{"compound": "SnGeBi4Te8", "system": "ultrathin sheet", "method": "PBEsol", "conduction band minimum below the vacuum level [eV]": 4.44}
{"compound": "ordered Hf0.4Zr0.6C", "space_group": "R-3m, #166", "system": "(10-10) in-plane biaxial strain of -0.5%", "method": "PBE", "average DOS within approximately ±0.2 eV of the Fermi level [states/eV per atom]": 0.148, "elastic strain energy [meV per atom]": 1.095, "average in-plane stress (tensile positive) [GPa]": -2.604}
{"compound": "B-Gd2O3", "system": "(001) in-plane biaxial strain of -1.2%", "method": "r2SCAN", "largest local spin magnetic moment μ_spin [μ_B]": 6.753}
{"compound": "AlFeP2S6", "system": "ultrathin sheet", "method": "PBEsol", "magnetic moment [μB per atom]": 0.30}
{"compound": "Mo5Ag2", "space_group": "Fmmm, #69", "system": "(001) in-plane biaxial strain of -1.5%", "method": "r2SCAN", "average DOS within approximately ±0.2 eV of the Fermi level [states/eV per atom]": 0.659, "elastic strain energy [meV per atom]": 10.38, "average in-plane stress (tensile positive) [GPa]": -6.953}
{"compound": "ordered Ga0.5Al0.5P", "space_group": "P3m1, #156", "system": "pressure: 10 GPa", "method": "r2SCAN", "volume [Å3/atom]": 18.8}
{"compound": "MgSnN2", "space_group": "P3m1, #156", "method": "SevenNet-l3i5 (machine-learned potential)", "B_0 [GPa]": 106}
{"compound": "ZrTa3Si4", "space_group": "Pm, #6", "system": "[001]–[010] shear strain: +3.6%", "method": "PBEsol", "average nearest-neighbor distance ⟨d_NN⟩ [angstrom]": 2.496, "minimum first-shell coordination distance d_min of Zr [angstrom]": 2.616, "longest Zr–X distance (X = first-shell neighbor) [angstrom]": 2.793}
{"compound": "NbHfC2", "space_group": "R-3m", "method": "PBE", "volume [Å3/atom]": 11.9}
{"compound": "Li2BiNbO6", "space_group": "R3, #146", "system": "+0.5% strain applied along the [0001] axis", "method": "GLLB-SC", "calculated VBM–CBM gap [eV]": 3.23}
{"compound": "FeBiAsS", "space_group": "P4/nmm, #129", "method": "PBE", "average DOS within approximately ±0.2 eV of the Fermi level [states/eV per atom]": 0.562, "near-E_F spin polarization [%]": -46.14, "largest local spin magnetic moment μ_spin [μ_B]": 2.033}
{"compound": "cubic perovskite PbMoO3", "space_group": "Pm-3m, #221", "method": "PBEsol", "heat of formation [eV atom⁻¹]": -1.66}